First-principles data

[LDA] MnCoPtNi intermetallic in Pmmm, +1.5% isotropic strain within the (001) plane: density of states within about 0.2 eV of the Fermi level = 1.436 states/eV per atom, mean Fermi velocity = 2.382 10⁵ m/s, spin polarisation near the Fermi level = -16.84 %, largest spin moment on one atom = 3.281 μB